First-principles data

## CuRh9V2 (#123)
r2SCAN meta-GGA results
interband ε2 (3 eV): 20
interband ε2 (5 eV): 5.3

## Ga5PdSc3 (#189)
r2SCAN meta-GGA results
interband ε2 (0.5 eV): 23
interband ε2 (0.75 eV): 36
interband ε2 (1 eV): 26
interband ε2 (1.25 eV): 23
interband ε2 (1.5 eV): 22
interband ε2 (2 eV): 29

## La4AsTe2S (#10)
r²SCAN+rVV10 results
interband ε2 (3 eV): 5.2
interband ε2 (5 eV): 8.0

## Ta4C3 (#12)
r2SCAN meta-GGA results
interband ε2 (0.5 eV): 50
interband ε2 (0.75 eV): 44
interband ε2 (1 eV): 29
interband ε2 (1.25 eV): 26
interband ε2 (1.5 eV): 23
interband ε2 (2 eV): 22

## Pd6AlBi (P4/mmm)
r2SCAN meta-GGA results
interband ε2 (0.5 eV): 42
interband ε2 (0.75 eV): 42
interband ε2 (1 eV): 43
interband ε2 (1.25 eV): 51
interband ε2 (1.5 eV): 42
interband ε2 (2 eV): 38

## Ag6Te2Se (#12)
r2SCAN meta-GGA results
interband ε2 (3 eV): 7.7
interband ε2 (5 eV): 8.7

## ZnPdRhSr2 (#44)
r2SCAN meta-GGA results
interband ε2 (3 eV): 9.0
interband ε2 (5 eV): 3.5

## Ga2Zn15La2 (#166)
r2SCAN meta-GGA results
interband ε2 (3 eV): 15
interband ε2 (5 eV): 6.0